DFT results

crystal; symmetry; theory; remark; result
orthorhombic Ag₂SeO₄(001) on trigonal ZrSe₂(0001); -; r²SCAN+rVV10 with HSE06 band edges; -; "valence band offset of Ag₂SeO₄ with respect to ZrSe₂ -0.612 eV; conduction band offset of Ag₂SeO₄ with respect to ZrSe₂ 0.577 eV"
orthorhombic Si₂N₂O(100) on rhombohedral ZnSnF₆(011̄2); -; r²SCAN+rVV10 with HSE06 band edges; -; "valence band offset of Si₂N₂O with respect to ZnSnF₆ 3.04 eV; conduction band offset of Si₂N₂O with respect to ZnSnF₆ 3.37 eV"
cubic BaF₂(110) on antifluorite K₂S(110), coincidence cell 2; -; r²SCAN+rVV10 with HSE06 band edges; -; "valence band offset of BaF₂ with respect to K₂S -4.60 eV; conduction band offset of BaF₂ with respect to K₂S 0.882 eV"
C₃ReW₂; P6̄m2; r2SCAN; -; "density 15.92 g/cc; decomposition energy ΔE_d (compound minus competing phases) 66 meV per atom; cohesive energy of the solid 7.79 eV per atom; Fermi-level density of states 0.21 per eV per atom"
tetragonal CrO₂(110) deposited on hexagonal Pr(0001); -; r²SCAN+rVV10; -; "work per unit area to separate the interface into two free surfaces 5.08 J/m²; minimum atom–atom distance between film and substrate 2.21 Å; Φ(CrO₂) − Φ(Pr) 2.93 eV"
cubic Na₂S(111) deposited on cubic CdTe(111)A, coincidence cell 3; -; r²SCAN+rVV10; -; "work per unit area to separate the interface into two free surfaces 0.695 J/m²; minimum atom–atom distance between film and substrate 2.65 Å; interface dipole (ID) -1.84 eV"
CoFeSb₂Ta₂; P4̄m2; r2SCAN; -; E_form -0.13 eV per atom
cubic BaS(100) deposited on monoclinic TaON(111̄); -; r²SCAN+rVV10; -; "work per unit area to separate the interface into two free surfaces 0.676 J/m²; minimum atom–atom distance between film and substrate 2.60 Å; interface dipole (ID) -1.64 eV"
P21/c Pd7Se2(001) on P42/mnm SnO2(100); -; r²SCAN+rVV10; this method failed a lab check: work of separation; work per unit area to separate the interface into two free surfaces 1.03 J/m²
hexagonal PbI₂(0001) [4H polytype] deposited on monoclinic MnPS₃(001); -; r²SCAN+rVV10; -; "work per unit area to separate the interface into two free surfaces 0.186 J/m²; minimum atom–atom distance between film and substrate 3.69 Å; interface dipole (ID) 0.00252 eV"
Fm-3m NaF(100) on F-43m AlP(110); -; r²SCAN+rVV10; -; "work per unit area to separate the interface into two free surfaces 0.568 J/m²; minimum atom–atom distance between film and substrate 1.78 Å; interface dipole (ID) -2.63 eV"
InₓAl₁₋ₓAs (x = 0.625)/In₀.₄₃₇₅Ga₀.₅₆₂₅As₀.₅Sb₀.₅ (substrate: InP(001)); -; HSE06 + SOC; -; "conduction band offset of In₀.₄₃₇₅Ga₀.₅₆₂₅As₀.₅Sb₀.₅ with respect to In₀.₆₂₅Al₀.₃₇₅As -0.0370 eV; valence band offset of In₀.₆₂₅Al₀.₃₇₅As with respect to In₀.₄₃₇₅Ga₀.₅₆₂₅As₀.₅Sb₀.₅ -0.692 eV; theoretical band gap of In₀.₆₂₅Al₀.₃₇₅As 1.15 eV; theoretical band gap of In₀.₄₃₇₅Ga₀.₅₆₂₅As₀.₅Sb₀.₅ 0.420 eV"
ZrS₂/MoTe₂ vdW heterojunction; -; r²SCAN+rVV10 with HSE06 band edges; unreliable, as it has next to no gap; conduction band offset of ZrS₂ with respect to MoTe₂ -1.12 eV
hexagonal Ho(0001) deposited on hexagonal AlN(0001)B, coincidence cell 2; -; r²SCAN+rVV10; -; minimum atom–atom distance between film and substrate 2.26 Å
tetragonal Ba₂CaWO₆(001) on cubic Si(100), coincidence cell 2; -; r²SCAN+rVV10 with HSE06 band edges; -; "valence band offset of Ba₂CaWO₆ with respect to Si -3.78 eV; conduction band offset of Ba₂CaWO₆ with respect to Si -0.655 eV"
Zn0.0625Cd0.9375Te/Cd0.8125Mg0.1875Te on CdTe(001); -; HSE06 + SOC; -; "conduction band offset of Cd₀.₈₁₂₅Mg₀.₁₈₇₅Te with respect to Zn₀.₀₆₂₅Cd₀.₉₃₇₅Te 0.152 eV; valence band offset of Zn₀.₀₆₂₅Cd₀.₉₃₇₅Te with respect to Cd₀.₈₁₂₅Mg₀.₁₈₇₅Te 0.135 eV; theoretical band gap of Zn₀.₀₆₂₅Cd₀.₉₃₇₅Te 1.27 eV; theoretical band gap of Cd₀.₈₁₂₅Mg₀.₁₈₇₅Te 1.55 eV"
chalcopyrite BCuS₂; -; r2SCAN; -; "density 4.09 g/cc; decomposition energy ΔE_d (compound minus competing phases) -16 meV per atom; cohesive energy of the solid 4.44 eV per atom"
P4/mmm TiAlN2(001) [rock salt (100)] on Pm-3m KZnF3(110), fit 3; -; r²SCAN+rVV10; -; "minimum atom–atom distance between film and substrate 1.89 Å; interface dipole (ID) -2.94 eV"
TiO₂(100) (P4₂/mnm) deposited on monoclinic MgWO₄(010); -; r²SCAN+rVV10; -; "work per unit area to separate the interface into two free surfaces 0.404 J/m²; minimum atom–atom distance between film and substrate 1.99 Å; interface dipole (ID) 0.699 eV"
cubic NaF(100) on cubic NaCl(100); -; r²SCAN+rVV10 with HSE06 band edges; -; "valence band offset of NaF with respect to NaCl -1.08 eV; conduction band offset of NaF with respect to NaCl 1.07 eV"
YSi/ZnS(110) Schottky contact; -; r2SCAN; -; interfacial energy σ -1.61 J/m²
cubic TiN(100) deposited on cubic Ge(100); -; r²SCAN+rVV10; this method failed a lab check: work of separation; work per unit area to separate the interface into two free surfaces 1.15 J/m²
ZrSSe/MoₓW₁₋ₓSe₂ (x = 0.25) vdW heterojunction; -; r²SCAN+rVV10 with HSE06 band edges; -; conduction band offset of ZrSSe with respect to Mo₀.₂₅W₀.₇₅Se₂ -1.29 eV
P63/mmc TaS2(0001) on Fm-3m Al(111); -; r²SCAN+rVV10; -; "work per unit area to separate the interface into two free surfaces 1.12 J/m²; minimum atom–atom distance between film and substrate 2.48 Å; Φ(TaS₂) − Φ(Al) 1.95 eV"